{"formula": "Sr2BiI (strontium bismuth iodide)", "sg": "R-3m", "xc": "r2SCAN meta-GGA", "V/N [A^3/atom]": 41.4}
{"formula": "La2Ir2Pd", "sg": "C2/m", "xc": "SevenNet-0 (machine-learned potential)", "V/N [A^3/atom]": 22.4}
{"formula": "InAl3P2Sb2", "sg": "Cm", "xc": "GGA-PBEsol", "V/N [A^3/atom]": 25.6}
{"formula": "In3Ga2P4As", "sg": "Imm2", "case": "(001) in-plane biaxial strain of -0.5%", "xc": "HSE06 hybrid DFT", "V/N [A^3/atom]": 23.9}